Calculated properties

formula & case & functional & remark & reaction barrier with respect to the adsorbed initial state [eV] & ETS relative to the separated reactants [eV] & E(TS) − E(adsorbed products) [eV] \\
\hline
α-cristobalite SiO2(101) slab with 4.9 single Si–OH groups per square nanometer of surface & reaction O-GeH3* + H2O → O-GeH2(OH)* + H2 (co-reactant's ligand exchange; following O-H* + Ge2H6 → O-GeH3* + GeH4; the grafted Ge is bonded to one O of the surface; GeH3 = germyl), 1.63 nm² cell & r2SCAN+rVV10 & this method missed its lab check on barriers & 1.73 & 1.00 & 1.70 \\